Computed values

amorphous HfO2 with 6.7 OH per nm², reaction O-H* + Hf(NMe2)4 → O-Hf(NMe2)3* + HNMe2 (Hf(NMe2)4 = tetrakis(dimethylamido)hafnium) at a full inhibitor layer of imidazole (bound by imidazole + OH* → C3H3N2* + H2O; 3.3 per nm²), less one molecule per cell,, 1.19 nm² cell
functional: optB88-vdW//r2SCAN+rVV10
remark: not checked against measurements; from a constrained structure, not a true saddle; one patch of a glass that a learned potential made
transition-state energy relative to the separated reactants: -1.35 eV
activation barrier from the adsorbed state: 0.18 eV
transition-state destabilization by the inhibitor (positive if raised), inhibited minus uninhibited surface at their respective best sites: 0.66 eV